Relaxed structures from a DFT study of N on O's site next to Si on Hf's site in HfO2 (Pca21); at a 3-fold site of O

They can include metastable forms, forms that only their symmetry keeps from distorting, and reference structures, such as a clean host or a free molecule. Many lattices were held, and may come from another functional. Learned potentials proposed many of the starting structures, and made any amorphous part.

A supercell with the defect (31 Hf, 1 N, 63 O and 1 Si atoms, charge +3), relaxed in r2SCAN:
96
Lattice="10.4922 0 0 0 5.0301 10.1176 5.2461 -10.0602 0" pbc="T T T"
Hf 8.017 -6.211 -0.001
Hf 13.272 -6.185 0.002
Hf 10.659 -3.876 0.038
Hf 5.405 -3.836 0.042
O 6.637 -0.191 1.238
O 9.264 0.194 1.242
O 6.649 -5.222 1.303
O 11.887 -5.229 1.278
O 4.015 -4.849 1.286
O 9.246 -4.831 1.286
O 1.407 -0.201 1.255
O 4.023 0.23 1.254
O 5.991 -7.912 1.777
O 11.209 -7.904 1.811
O 8.565 -7.221 1.804
O 13.83 -7.203 1.821
O 3.384 -2.167 1.847
O 8.541 -2.165 1.848
O 5.946 -2.877 1.903
O 11.219 -2.875 1.857
Hf 5.139 -1.099 2.399
Hf 5.078 -6.241 2.469
Hf 10.315 -6.214 2.517
Hf 7.697 -3.871 2.543
Hf 12.964 -3.847 2.538
Hf 10.307 -1.175 2.516
Hf 2.461 1.135 2.542
Hf 7.705 1.168 2.517
O 6.413 -5.246 3.846
O 11.743 -5.238 3.804
O 9.072 -4.868 3.805
O 6.479 -0.258 3.792
O 1.192 -0.204 3.808
O 3.882 -0.096 3.827
O 9.115 0.226 3.791
O 3.985 -4.787 3.866
O 9.784 -7.276 4.307
O 9.735 -2.196 4.329
O 15.062 -7.148 4.364
O 12.516 -2.863 4.358
O 1.95 2.117 4.353
O 7.183 2.114 4.356
O 7.099 -2.854 4.553
Si 5.326 -4.656 5.041
Hf 8.095 -6.259 5.065
Hf 13.243 -6.251 5.078
Hf 10.69 -3.853 5.059
Hf 8.1 -1.078 5.104
Hf 5.433 1.127 5.072
Hf 10.653 1.194 5.057
N 5.769 -2.907 5.181
Hf 2.659 -1.132 5.168
O 6.554 -5.246 6.223
O 14.65 -4.928 6.237
O 11.938 -5.187 6.332
O 9.295 -4.838 6.309
O 6.642 -0.177 6.349
O 3.994 0.22 6.343
O 9.264 0.22 6.338
O 11.86 -0.163 6.355
O 6.011 -2.776 6.617
O 11.23 -2.811 6.831
O 3.395 -2.184 6.821
O 8.597 -2.159 6.887
O 0.696 2.154 6.885
O 5.935 2.182 6.855
O 3.307 2.912 6.908
O 8.542 2.881 6.911
Hf 7.731 -3.88 7.53
Hf 10.347 -6.19 7.611
Hf 12.951 -3.821 7.598
Hf 10.303 -1.158 7.623
Hf 5.06 -1.111 7.61
Hf 2.443 1.211 7.629
Hf 7.677 1.191 7.633
Hf 10.326 3.799 7.647
O 6.491 -5.213 8.809
O 11.722 -5.198 8.849
O 9.087 -4.811 8.839
O 14.345 -4.833 8.807
O 6.438 -0.16 8.886
O 11.713 -0.178 8.87
O 3.843 0.208 8.869
O 9.071 0.2 8.874
O 7.107 -2.814 9.243
O 12.4 -2.838 9.368
O 4.526 -2.176 9.37
O 9.775 -2.144 9.419
O 1.914 2.181 9.428
O 7.148 2.18 9.435
O 4.559 2.896 9.436
O 9.791 2.868 9.455
Hf 5.425 -3.866 10.085
Hf 10.661 -3.825 10.092
Hf 2.798 3.869 10.115
Hf 8.048 3.868 10.104

A supercell with the defect (31 Hf, 1 N, 63 O and 1 Si atoms, charge +3), relaxed in HSE06:
96
Lattice="10.4922 0 0 0 5.0301 10.1176 5.2461 -10.0602 0" pbc="T T T"
Hf 8.015 -6.218 0.004
Hf 13.271 -6.186 0.009
Hf 10.657 -3.873 0.046
Hf 5.404 -3.833 0.048
Hf 2.796 -1.167 0.006
O 6.645 -0.183 1.248
O 9.274 0.181 1.246
O 6.658 -5.214 1.306
O 11.896 -5.219 1.282
O 4.023 -4.858 1.288
O 9.255 -4.841 1.289
O 1.417 -0.191 1.258
O 4.034 0.219 1.258
O 5.999 -7.901 1.763
O 11.217 -7.894 1.801
O 8.574 -7.232 1.792
O 13.84 -7.214 1.807
O 11.228 -2.865 1.845
O 3.395 -2.178 1.837
O 8.55 -2.179 1.838
O 5.957 -2.867 1.89
Hf 5.143 -1.097 2.404
Hf 5.077 -6.246 2.474
Hf 10.315 -6.218 2.526
Hf 7.699 -3.872 2.545
Hf 12.963 -3.842 2.544
Hf 10.306 -1.18 2.526
Hf 2.459 1.138 2.546
Hf 7.705 1.173 2.527
O 6.407 -5.247 3.848
O 11.735 -5.226 3.809
O 9.06 -4.88 3.807
O 1.181 -0.194 3.812
O 6.467 -0.242 3.797
O 3.87 -0.11 3.826
O 9.103 0.214 3.796
O 3.98 -4.794 3.872
O 9.776 -7.287 4.297
O 15.052 -7.161 4.348
O 12.509 -2.85 4.345
O 9.728 -2.207 4.32
O 1.941 2.125 4.342
O 7.176 2.129 4.345
O 7.078 -2.841 4.545
Si 5.333 -4.657 5.043
Hf 8.096 -6.266 5.071
Hf 13.247 -6.25 5.088
Hf 10.691 -3.849 5.069
Hf 8.1 -1.084 5.115
Hf 5.436 1.134 5.083
Hf 10.652 1.197 5.063
N 5.782 -2.917 5.181
Hf 2.655 -1.132 5.176
O 6.57 -5.239 6.225
O 14.669 -4.95 6.235
O 11.954 -5.172 6.338
O 9.306 -4.848 6.314
O 4.005 0.209 6.345
O 9.275 0.206 6.34
O 6.653 -0.164 6.354
O 11.87 -0.154 6.359
O 6.022 -2.763 6.588
O 11.237 -2.798 6.82
O 3.399 -2.192 6.813
O 5.945 2.195 6.846
O 8.607 -2.17 6.879
O 0.705 2.163 6.874
O 3.318 2.897 6.897
O 8.552 2.867 6.898
Hf 7.731 -3.879 7.537
Hf 10.345 -6.193 7.62
Hf 12.944 -3.81 7.614
Hf 10.301 -1.159 7.63
Hf 5.057 -1.118 7.615
Hf 2.442 1.213 7.636
Hf 7.676 1.195 7.641
Hf 10.327 3.792 7.653
O 6.477 -5.204 8.812
O 9.072 -4.823 8.843
O 14.33 -4.846 8.809
O 11.706 -5.185 8.856
O 6.424 -0.151 8.889
O 11.7 -0.167 8.875
O 3.83 0.194 8.869
O 9.057 0.187 8.877
O 7.096 -2.806 9.231
O 12.386 -2.825 9.361
O 4.514 -2.189 9.355
O 9.763 -2.156 9.408
O 1.903 2.191 9.416
O 7.137 2.192 9.424
O 4.547 2.883 9.424
O 9.778 2.855 9.443
Hf 5.422 -3.864 10.09
Hf 10.657 -3.819 10.103
Hf 8.047 3.864 10.112

A supercell with the defect (31 Hf, 1 N, 63 O and 1 Si atoms, charge +3), relaxed in PBEsol:
96
Lattice="10.4922 0 0 0 5.0301 10.1176 5.2461 -10.0602 0" pbc="T T T"
Hf 13.274 -6.185 -0.001
Hf 10.66 -3.879 0.034
Hf 5.406 -3.835 0.039
O 6.635 -0.192 1.24
O 9.263 0.196 1.247
O 6.647 -5.222 1.304
O 11.885 -5.232 1.281
O 4.013 -4.847 1.288
O 9.243 -4.828 1.289
O 1.405 -0.202 1.26
O 4.021 0.232 1.257
O 5.993 -7.913 1.776
O 11.209 -7.906 1.807
O 8.564 -7.219 1.801
O 13.831 -7.203 1.821
O 3.384 -2.166 1.844
O 8.541 -2.162 1.846
O 5.947 -2.877 1.898
O 11.218 -2.876 1.853
Hf 5.138 -1.098 2.398
Hf 5.078 -6.24 2.465
Hf 10.312 -6.213 2.514
Hf 7.696 -3.87 2.544
Hf 12.96 -3.848 2.533
Hf 10.306 -1.173 2.513
Hf 2.46 1.134 2.542
Hf 7.702 1.166 2.513
O 6.424 -5.25 3.842
O 11.742 -5.239 3.806
O 9.077 -4.866 3.809
O 6.481 -0.258 3.794
O 1.192 -0.206 3.813
O 3.884 -0.094 3.831
O 9.119 0.234 3.795
O 3.975 -4.792 3.864
O 9.784 -7.276 4.302
O 9.731 -2.194 4.324
O 15.071 -7.133 4.374
O 12.512 -2.864 4.355
O 1.951 2.113 4.354
O 7.186 2.111 4.354
O 7.095 -2.852 4.55
Si 5.321 -4.665 5.041
Hf 8.098 -6.259 5.062
Hf 13.241 -6.25 5.076
Hf 10.69 -3.853 5.054
Hf 8.105 -1.075 5.1
Hf 5.434 1.125 5.068
Hf 10.656 1.195 5.056
N 5.777 -2.909 5.182
Hf 2.659 -1.132 5.169
O 6.552 -5.254 6.232
O 14.637 -4.922 6.249
O 11.932 -5.189 6.335
O 9.294 -4.837 6.312
O 3.994 0.221 6.347
O 9.264 0.221 6.344
O 6.64 -0.18 6.351
O 11.858 -0.163 6.359
O 6.014 -2.776 6.606
O 11.232 -2.812 6.828
O 3.395 -2.182 6.822
O 8.599 -2.16 6.884
O 0.695 2.149 6.887
O 5.935 2.18 6.85
O 3.308 2.912 6.905
O 8.541 2.883 6.911
Hf 7.729 -3.883 7.528
Hf 10.346 -6.19 7.607
Hf 12.95 -3.824 7.595
Hf 10.301 -1.159 7.621
Hf 5.06 -1.111 7.608
Hf 2.443 1.211 7.627
Hf 7.675 1.189 7.629
Hf 10.324 3.796 7.648
O 6.492 -5.215 8.816
O 9.088 -4.81 8.843
O 14.345 -4.832 8.815
O 11.724 -5.2 8.852
O 6.44 -0.162 8.889
O 11.715 -0.181 8.873
O 3.845 0.208 8.872
O 9.072 0.201 8.878
O 7.105 -2.813 9.235
O 12.399 -2.839 9.365
O 4.526 -2.175 9.369
O 9.773 -2.143 9.417
O 1.914 2.178 9.427
O 7.147 2.178 9.431
O 4.559 2.897 9.431
O 9.791 2.868 9.455
Hf 5.426 -3.867 10.084
Hf 10.662 -3.826 10.089
Hf 8.016 -1.179 10.114
Hf 2.799 3.869 10.113
Hf 8.048 3.868 10.102

A supercell with the defect (31 Hf, 1 N, 63 O and 1 Si atoms, charge +3), relaxed in RPBE:
96
Lattice="10.4922 0 0 0 5.0301 10.1176 5.2461 -10.0602 0" pbc="T T T"
Hf 10.662 -3.879 0.025
Hf 5.407 -3.838 0.032
O 1.394 -0.215 1.249
O 6.626 -0.203 1.226
O 9.251 0.211 1.238
O 6.636 -5.236 1.295
O 11.872 -5.246 1.27
O 4.003 -4.836 1.278
O 9.231 -4.813 1.279
O 4.011 0.244 1.251
O 5.978 -7.931 1.803
O 11.193 -7.923 1.828
O 8.548 -7.204 1.823
O 13.814 -7.184 1.847
O 5.925 -2.898 1.92
O 11.201 -2.894 1.876
O 3.365 -2.149 1.867
O 8.522 -2.142 1.868
Hf 5.136 -1.107 2.394
Hf 5.079 -6.236 2.462
Hf 10.313 -6.211 2.505
Hf 7.694 -3.869 2.537
Hf 12.964 -3.851 2.526
Hf 10.308 -1.172 2.504
Hf 2.463 1.13 2.54
Hf 7.702 1.162 2.506
O 6.433 -5.251 3.838
O 11.755 -5.254 3.794
O 3.99 -4.771 3.85
O 9.087 -4.849 3.801
O 6.492 -0.275 3.784
O 1.208 -0.223 3.802
O 3.902 -0.087 3.829
O 9.133 0.247 3.785
O 9.8 -7.256 4.322
O 9.747 -2.179 4.342
O 15.09 -7.114 4.399
O 12.535 -2.887 4.377
O 1.972 2.095 4.377
O 7.203 2.092 4.377
O 7.102 -2.865 4.562
Si 5.316 -4.66 5.032
Hf 10.69 -3.855 5.044
Hf 8.095 -6.253 5.055
Hf 13.24 -6.248 5.065
Hf 8.101 -1.072 5.089
Hf 5.431 1.123 5.06
Hf 10.659 1.191 5.051
N 5.756 -2.899 5.175
Hf 2.668 -1.138 5.157
O 6.531 -5.265 6.221
O 14.62 -4.893 6.239
O 11.915 -5.207 6.322
O 9.278 -4.823 6.3
O 6.63 -0.192 6.342
O 11.85 -0.181 6.345
O 3.984 0.233 6.338
O 9.252 0.238 6.334
O 5.988 -2.793 6.623
O 11.217 -2.833 6.848
O 3.387 -2.169 6.837
O 8.581 -2.142 6.901
O 11.17 2.131 6.91
O 5.916 2.162 6.873
O 3.288 2.935 6.926
O 8.523 2.907 6.933
Hf 7.727 -3.881 7.519
Hf 15.568 -6.257 7.637
Hf 10.346 -6.186 7.599
Hf 12.956 -3.833 7.578
Hf 10.304 -1.158 7.614
Hf 5.063 -1.107 7.604
Hf 2.445 1.208 7.619
Hf 7.677 1.189 7.622
O 6.508 -5.226 8.802
O 11.742 -5.215 8.838
O 9.104 -4.791 8.832
O 14.364 -4.815 8.806
O 6.457 -0.174 8.879
O 11.731 -0.195 8.86
O 3.86 0.224 8.864
O 9.089 0.217 8.868
O 7.119 -2.827 9.255
O 12.42 -2.858 9.38
O 4.545 -2.157 9.391
O 9.793 -2.125 9.439
O 1.935 2.159 9.45
O 7.168 2.16 9.455
O 4.579 2.918 9.455
O 9.814 2.891 9.477
Hf 5.429 -3.869 10.081
Hf 10.666 -3.83 10.081
Hf 8.019 -1.176 10.108
Hf 13.275 -1.156 10.11
Hf 2.8 3.873 10.104
Hf 8.05 3.871 10.093
